Calculated properties

[HSE] sodium palladium sulfide (Na2PdS2) (No. 71): computed least direct gap = 2.36 eV
[r²SCAN+rVV10] Cs4Ti4Ge3O16 (R3m): density = 4.05 g/cm³, energy above competing phases = 5 meV/atom, cohesive energy = 5.61 eV/atom
[an independent-particle absorption spectrum (r²SCAN, shifted to HSE06's gap)] Hg2Sb4O5Br4 (No. 5): birefringence at 589 nm = 0.297, refractive index at 589 nm = 2.26, computed height of the onset of absorption above the band gap = 0.04 eV
[r²SCAN+rVV10] Zn14As2S17 (No. 8): volume = 20.8 Å³ per atom
[r²SCAN] rubidium chloride (RbCl5) (No. 42): net magnetic moment = 0.00 μB per atom
[r²SCAN] Si2ON2 (No. 60): density = 2.80 g/cm³, energy above competing phases = -23 meV/atom, cohesive energy = 6.18 eV/atom [lab value: Si2ON2 (sinoite, Cmc21): density 2.84 g/cm³ (calculated from X-ray cell)]
[r²SCAN] CaY3Si8 (P-4m2): density = 3.74 g/cm³, cohesive energy = 4.84 eV/atom, states at Fermi level = 0.346 per eV per atom
[an independent-particle absorption spectrum (r²SCAN+rVV10, shifted to HSE06's gap)] Li8Ta2O5F4 (No. 10): birefringence at 589 nm = 0.639, refractive index at 589 nm = 2.23, computed height of the onset of absorption above the band gap = 0.00 eV
[r²SCAN+rVV10] LiInSiTe4 (I-4): density = 4.72 g/cm³, energy above competing phases = 21 meV/atom, cohesive energy = 3.18 eV/atom
[r²SCAN] cesium potassium phosphide (CsKP3) (No. 69): density = 2.69 g/cm³, energy above competing phases = 3 meV/atom, cohesive energy = 2.93 eV/atom
[GGA-PBE] sodium zinc aluminum arsenide (Na2Zn2AlAs3) (No. 186): density = 3.99 g/cm³, energy above competing phases = 0 meV/atom, cohesive energy = 2.53 eV/atom
[r²SCAN] AgAsF6 (No. 148), without spin polarization: shear modulus = 7 GPa, Young's modulus = 17 GPa
[an independent-particle absorption spectrum (r²SCAN+rVV10, shifted to HSE06's gap)] potassium cadmium phosphide (KCdP) (No. 129): limiting solar efficiency of a film 100 nm thick = 18.1 %, birefringence at 589 nm = 0.086, refractive index at 589 nm = 3.20, computed height of the onset of absorption above the band gap = 0.07 eV
[r²SCAN+rVV10] ThAsSe (P4/nmm): volume = 24.1 Å³ per atom
[r²SCAN+rVV10] Sr2AsI (No. 166): lowest optical vibration at Γ = 62 cm⁻¹, highest vibration at Γ, with the longitudinal shift = 203 cm⁻¹
[harmonic phonons (r²SCAN+U, with PBEsol+U's Born charges)] nickel cobalt oxide (NiCoO2) (No. 166): lowest optical phonon at Γ (negative if imaginary) by r2SCAN+U = 198 cm⁻¹, highest phonon at Γ without the LO shift by r2SCAN+U = 541 cm⁻¹, lowest phonon among the waves that double the cell (negative if imaginary) by r2SCAN+U = 123 cm⁻¹, most imaginary phonon (negative, or 0 if there is none) by r2SCAN+U = 0 cm⁻¹, top of the phonon spectrum by r2SCAN+U = 559 cm⁻¹, mean phonon frequency by r2SCAN+U = 311 cm⁻¹
[HSE] BiAsO4 (P4/nbm): computed least direct gap = 2.86 eV, computed band gap with spin-orbit coupling = 2.37 eV
[r²SCAN+rVV10] Sr4GeS5 (No. 11): mean electron effective mass = 0.35 electron masses
[HSE] cesium lead fluoride (CsPbF3) (No. 161): computed least direct gap = 4.77 eV, computed band gap with spin-orbit coupling = 3.75 eV, density = 5.78 g/cm³, energy above competing phases = -15 meV/atom [lab value: CsPbF3 (Pm-3m): density 6 g/cm³]
[HSE06 with spin-orbit coupling where it matters] strontium beryllium arsenide (SrBe2As2) (No. 164): mean electron effective mass = 0.42 electron masses
[r²SCAN+rVV10] Y2NiPo6 (No. 38): formation energy = -0.70 eV per atom
[r²SCAN] intermetallic Cu7Al (No. 225): width of the hyperbolic range of photon energy = 0.00 eV, chroma C* = 11, lightness L* = 85, redness a* = 2, yellowness b* = 11, least plasma energy over polarisations = 7.91 eV
[HSE] Cs2HgI4 (P21/m): computed band gap = 2.83 eV
[r²SCAN+rVV10] Sn2P2Se6 (No. 148): hole mass in the heaviest direction = 1.04 mₑ, holes' distance to the next band at their edge = 0.60 eV, electrons' least distance to the next band, among the states near their edge = 0.99 eV, holes' least distance to the next band, among the states near their edge = 0.33 eV, mean hole mass within the layers = 0.44 mₑ